First-principles data

Compound	Space group	Case	Theory	Cohesive energy [eV per atom]	observed
K2WO4	C2/m	-	r2SCAN+rVV10	5.48	-
rubidium dihydrogen phosphate (RbH2PO4)	I-42d	-	DFT (r2SCAN)	4.46	-
hexagonal La2O2S	P-3m1	-	DFT (r2SCAN)	6.76	-
α-lithium iridate	C2/m	-	DFT (r2SCAN)	4.66	-
baddeleyite (zirconia)	-	-	DFT (r2SCAN)	7.53	cohesive energy = 7.59 eV per atom (atomization enthalpy at 298 K, from measured heats, thermochemical cycle)
Cu2CeSi2	I4/mmm	-	DFT (r2SCAN)	4.83	-
ZrS3	P21/m	-	r2SCAN+rVV10	5.24	-
titanium trisulfide (TiS3)	P2_1/m	-	DFT (r2SCAN)	4.50	-
Sr2Co2O5	Ima2	-	DFT (r2SCAN)	5.11	-
D022 vanadium trialuminide	-	-	r2SCAN+rVV10	4.37	-
NiGd	Cmcm	-	r2SCAN+rVV10	4.91	-
cubic cesium hexabromostannate	-	-	DFT (r2SCAN)	2.84	-
In3La	Pm-3m	-	DFT (r2SCAN)	3.37	-
1T-SnSe2	P-3m1	on the r2SCAN+rVV10 structure	AFQMC	3.31	cohesive energy = 3.03 eV per atom (heats of formation)
CoZr2	I4/mcm	-	DFT (r2SCAN)	5.54	-
indium hydroxide (In(OH)3)	R-3	-	DFT (r2SCAN)	3.93	-